First-principles data

The band of the umbrella of CH3 bonded to N (mixed with the antisymmetric deformation of CH3 bonded to N; 6 modes per cell) at the reacting site after the step Zr-O-H* + Hf(NMe2)4 → Zr-O-Hf(NMe2)3* + HNMe2 (earlier: ZrCl4 binds at O-H and loses Cl as HCl, then H2O replaces the grafted group's Cl with OH, releasing HCl (three times)) on SiO2(101) (α-cristobalite, 4.9 single silanols/nm²) (1.6 nm² surface cell) was studied in rev-vdW-DF2 (remark: such values missed their lab check in r2SCAN+rVV10; the product may have lower forms), where its intensity-weighted harmonic frequency ΣI_iω_i/ΣI_i equals 1411 cm-1.
Within RPBE//rev-vdW-DF2, Al(C2H5)2F_ads → Al(C2H5)2_ads + F_ads on aluminum-terminated NiAl(100) (remark: this method puts whole depositions too far uphill) is found to have an energy change of the surface reaction, each species adsorbed on its own of -0.25 eV.